Compound & Case & Method & Remark & Result \\
\hline
1L-TeO$_2$/1L-WSe$_2$ & - & HSE06 with r2SCAN's spin-orbit shift & - & theoretical energy gap of WSe$_2$ 1.720 eV; theoretical energy gap of TeO$_2$ 3.665 eV \\
HfGeO$_4$(001) covered by Pt(001) & - & r2SCAN+rVV10 & - & interfacial separation 2.08 angstrom \\
Se substituting for Si at the NiSi(212)/Si(001) interface & 0.56×10¹⁴ per cm² & DFT (r2SCAN) & an idealized interface; this method failed its lab check & ΔSBH for electrons (doped − undoped) -0.10 eV \\
film of ScF$_3$(100) on PrSF(001) & - & r2SCAN+rVV10 & - & interfacial work of separation 0.83 J m⁻²; shortest nearest-neighbor distance across the interface 2.24 angstrom; interface dipole potential 1.79 eV \\
film of crystalline Hf$_3$TiN$_4$ on a-HfO$_2$ & - & DFT (r2SCAN) & a learned potential made the glass & metal work function after separation from the dielectric 4.377 eV; unrelaxed work of separation 1.466 J m⁻² \\
film of Cu$_3$Al(001) on ZrS$_2$(0001) & - & r2SCAN+rVV10 & this method failed a lab check: work of separation & interfacial work of separation 0.78 J m⁻² \\
YGa$_2$/InAlAs$_2$(001) interface & - & r2SCAN with HSE06 band edges & this method failed its lab check & electron Schottky barrier 0.14 eV; hole Schottky barrier 1.22 eV \\
film of LuPd(100) on Cu$_2$ZnSnS$_4$(001) & - & r2SCAN+rVV10 & this method failed a lab check: work of separation & interfacial work of separation 3.32 J m⁻² \\